{"compound": "perovskite polymorph of SrTiO₃", "system": "(111) film clamped to the lattice of BaSnO3, space group Cc, pseudocubic axes a ≤ b ≤ c", "method": "r2SCAN+rVV10", "remark": "this method missed its lab check; the cell is polar, so this may be a frozen ferroelectric's response; r2SCAN+rVV10 missed a lab check of how strain shifts anatase's soft mode; omits the quantum motion that keeps real SrTiO3 non-polar", "soft phonon frequency for polarization along a [cm-1]": 124, "soft-mode wavenumber along b [cm-1]": 74, "frequency of the soft mode polarized along c [cm-1]": 74, "proportion of the ionic dielectric response along a arising from the soft phonon": 0.33, "proportion of the ionic dielectric response along b arising from the soft phonon": 0.22, "proportion of the ionic dielectric response along c arising from the soft phonon": 0.23}
{"compound": "SiCl₄ adsorbed on the clean GaAs(110) surface", "system": "non-dissociative adsorption, θ = 0.74 nm⁻²", "method": "r2SCAN+rVV10", "remark": "at best metastable, as a reacted form is lower in r2SCAN+rVV10", "minimum nonbonded Cl(ads)···Ga(surf) distance [Å]": 3.12, "maximum adsorption-induced Si–Cl bond length change [Å]": 0.015}
{"compound": "Ru(chd)(CO)2 adsorbed on Ru(10-15)", "system": "chd: 1,3-cyclohexadiene", "method": "rev-vdW-DF2", "remark": "some starts fell apart, so it may be short-lived", "nearest-neighbour distance from adsorbate Ru to surface Ru [Å]": 2.56, "shortest interfacial C–Ru bond, adsorbate C to surface Ru [Å]": 2.00, "shortest interfacial O–Ru bond, adsorbate O to surface Ru [Å]": 2.34, "longest Ru–C bond in the adsorbed species [Å]": 2.53, "maximum C-C bond length within the adsorbate [Å]": 1.53, "longest C–O bond in the adsorbed species [Å]": 1.23}
{"compound": "Ge(100)-(2×1), with one Cl on each dimer atom", "system": "etch step (*Ge)2GeCl2 + Cl(g) → (*Ge)GeCl3 + *Ge• (Cl• breaking the Ge-Ge back bond; once the site has reacted with 1 Cl2), 1.28 nm² cell", "method": "HSE06-D3(BJ)//r2SCAN+rVV10", "remark": "not checked against measurements; includes the strain of a crowded layer; the path was followed in a higher electronic state; without the halogen atom's spin-orbit coupling", "E(product) − E(separated reactants) [eV]": -2.21}
{"compound": "amorphous InGaZnO₄", "system": "O atom (bonded to 4 In; 3.58 Å from the defect) at interstitial H (charge -1; as a hydroxyl; nearest metals Ga at 2.3 Å, In at 2.4 Å, Ga at 2.4 Å, Ga at 2.6 Å and In at 3.0 Å)", "method": "LAK on r2SCAN geometries", "remark": "such values missed their lab check; a learned potential made the glass; metals trap two of the electrons, and in HSE06 such forms are almost never as stable as charge +1; includes a lasting rearrangement of the glass", "¹⁷O quadrupole coupling C_Q (eQV_zz/h) [MHz]": -1.89}
{"compound": "H interstitial close to the Si(001)/HfO₂ interface", "system": "7.9 Å into the Si from interface 2, the lower (001) face of Si against HfO2, bonded to 2 Si at charge +1, bonded to 1 Si at charge -1, Fermi level at the VBM of Si, against H2 molecules", "method": "HSE06 hybrid DFT", "remark": "one site in one model; its depth differs with its charge; not checked against measurements", "E^f (q = +1) [eV]": 0.83}
{"compound": "beta-Si₃N₄", "space_group": "P6₃/m", "system": "Cr atom occupying a Si lattice site, charge -2, spin 2, about Cs symmetry, nucleus: Si with 4 N at 1.66 to 1.75 Å, 3.01 Å from the atom with the most spin, mean of 2 alike", "method": "PBEsol on HSE06 geometries", "spin-up minus spin-down electron count in the atom's Voronoi cell [electrons]": 0.015}
{"compound": "dissociation of adsorbed NH₂ into adsorbed NH and H on Ni/Si-terminated NiSi(010) (b < a < c setting)", "method": "harmonic transition-state theory on rev-vdW-DF2", "remark": "this method missed its lab check on barriers", "log10 of the rate constant of the forward reaction in s⁻¹ at 200 °C": 3.9, "log10 of the rate constant of the forward reaction in s⁻¹ at 300 °C": 5.5, "log10 of the rate constant of the forward reaction in s⁻¹ at 400 °C": 6.7, "log10 of the reverse rate coefficient in s⁻¹ per surface site at 300 °C, for unit coverages of the reacting species": 2.0}